PBEsol run on Zr2Co6B in Fm-3m, Cu substituting for Co, 1 in 24 finished: density of states within about 0.4 eV of the Fermi energy = 0.737 states/eV per atom, spin polarization near the Fermi level = -26.40 %, total spin moment ms of the cell = 7.779 Bohr magnetons, maximum site-projected spin moment = 0.588 Bohr magnetons
PET-OMAD-S (machine-learned potential) run on Cu2 La1 in I4_1/amd, (100)-oriented surface, 11.9-Å-thick slab finished: surface energy per unit area = 0.91 J/m²
r2SCAN run on Ni2 Sb1 Sc1 in P6_3/mmc, (11-20)-oriented surface, 10.5-Å-thick slab finished: surface energy per unit area = 1.50 J/m²
r2SCAN run on Cr1 Fr1 Se2 in R-3m, (11-20)-oriented surface, 7.7-Å-thick slab finished: maximum site-projected spin moment = 3.242 Bohr magnetons
HSE06+D3(BJ) run on Bi4 S2 Sb2 Te7 in P1, Ge_Bi defect (site 3 of 4), 1/8 substitution (remark: doubtful: it includes the strain energy of another functional's geometry) finished: energy of substitution = 0.82 eV
PBEsol run on Ga5 Ru1 U1 in P4/mmm (remark: not the ground state) finished: density of states within about 0.4 eV of the Fermi energy = 0.950 states/eV per atom, spin polarization near the Fermi level = 22.96 %, maximum site-projected spin moment = 1.350 Bohr magnetons
AM05 run on Al8 As3 P2 Sb3 in Cm, neutral V_As defect (site 2 of 3), 32-atom cell, chemical potentials of the pure elements (remark: doubtful: it includes the strain energy of another functional's geometry) finished: formation enthalpy = 3.63 eV
PBEsol run on As1 B4 N1 P2 in Cm (remark: without LO-TO splitting) finished: highest-frequency Γ mode without LO–TO splitting = 997 cm⁻¹
HSE06 run on monoclinic zinc molybdenum oxide, Se_Mo defect, 1/4 substitution finished: lattice constant a = 4.672 Å, b-axis lattice constant = 5.699 Å, lattice parameter c = 4.832 Å, doped-site bond distance d_avg, averaged over the 4 nearest neighbours = 1.752 Å, ΔV_atom/V_atom = -2.501 %
HSE06 run on C1 Hf2 Si1 in P6_3/mmc, Ge_Si defect, 1/8 substitution finished: density of states within about 0.4 eV of the Fermi energy = 0.300 states/eV per atom
rev-vdW-DF2 run on S3 Sb1 Sc1 in P2_1/m, two-dimensional (2D) nanosheet, layer count 2 finished: mh* (harmonic average over directions) = 0.663 m0
MACE-MPA-0 (machine-learned potential) run on As1 Pt3 V12 in Pmmm, neutral Pt_V defect (site 2 of 5), 32-atom cell, chemical potentials of the pure elements finished: formation enthalpy = 0.11 eV
LDA run on ordered Ge0.6Si0.4 in I4_1/amd finished: calculated lowest direct bandgap = 0.399 eV
PBEsol run on C1 Hf2 Sb1 in R-3m finished: Debye temperature from elastic constants = 260.4 K
WC run on NaLi2CrO4 in I-42m, (100) surface, 7.5 Å film (remark: doubtful: it includes the strain energy of another functional's geometry) finished: surface energy per unit area = 0.76 J/m²
MACE-MPA-0 (machine-learned potential) run on Ca1 Ga6 Pt4 in P-6m2, Pd_Pt defect (10-fold site), 1/12 substitution finished: energy of substitution = 0.32 eV
HSE06 run on Mg2Rh5GaB2 in P4/mbm, Al substituting for B, 1 in 8 finished: energy of substitution = 0.80 eV
HSE06 run on cubic BaFeO3 in Pm-3m finished: density of states within about 0.4 eV of the Fermi energy = 0.098 states/eV per atom, spin polarization near the Fermi level = 93.12 %, maximum site-projected spin moment = 3.726 Bohr magnetons
HSE06 run on Nb3Mo3CoAl in R3, neutral Co vacancy, 32-atom cell finished: density of states within about 0.4 eV of the Fermi energy = 0.637 states/eV per atom, spin polarization near the Fermi level = 12.06 %, total spin moment ms of the cell = 7.934 Bohr magnetons, maximum site-projected spin moment = 2.251 Bohr magnetons
MEAM (force field) run on Fe5 Mn1 Ni6 in C2/m, (100)-oriented surface, 6.1-Å-thick slab finished: surface energy per unit area = 1.94 J/m²
HSE06 run on As4 Si2 Sn1 in P-42m, Al_Sn defect, 1/4 substitution (remark: doubtful: it includes the strain energy of another functional's geometry) finished: energy of substitution = -0.28 eV
BEEF-vdW run on Ti2NbSi6 in C222, (001) surface, 13.1 Å film (remark: doubtful: it includes the strain energy of another functional's geometry) finished: surface energy per unit area = 2.12 J/m²
SOGGA run on La4 Pd4 Sn1 Zn3 in Pm (remark: doubtful: it includes the strain energy of another functional's geometry) finished: energy of mixing ΔE_mix (reference states: LaPdZn and LaPdSn, both in space group Pnma) = 3.926 meV/atom
HSE12s run on Co1 Fe6, thin film exposing the (11-20) face, thickness ≈ 10 Å, indexed as {321} in the underlying cubic cell, Mn substituted for the outermost Fe finished: WF = 4.04 eV
HSE06 run on Cl3 Cs2 Cu1 I3 Mn1 in Fmm2 finished: maximum site-projected spin moment = 4.401 Bohr magnetons
r2SCAN run on Al1 Cu1 Ti2 in P2_1/m, (001)-oriented surface, 7.5-Å-thick slab finished: average nearest-neighbor distance ⟨dNN⟩ = 2.614 Å, film thickness (nucleus to nucleus) = 5.459 Å, minimum interatomic distance = 2.536 Å
PET-OMAD-S (machine-learned potential) run on In1 Ru3 Sc2 in Cmmm (remark: without LO-TO splitting) finished: highest-frequency Γ mode without LO–TO splitting = 252 cm⁻¹
TASK run on Al8 N7 P1 in Cm finished: calculated width of the largest electronic gap close to EF = 1.634 eV, calculated E_LUMO − E_HOMO = 1.634 eV
SevenNet-0 (machine-learned potential) run on stannic sulfide (SnS2) in Fm-3m finished: volume = 21.6 Å^3/atom
r²SCAN+rVV10 run on Ni2 P1 Te2 in P6_3/mmc, two-dimensional (2D) nanosheet, layer count 3 finished: energy of cleavage = 0.39 J/m²
HSE12 run on Ti3VTe8 in R-3m, sheet, 2 layers finished: WF = 5.30 eV
r²SCAN+D3(BJ) run on CuSn2As3 in Cc finished: formation enthalpy = -0.09 eV atom⁻¹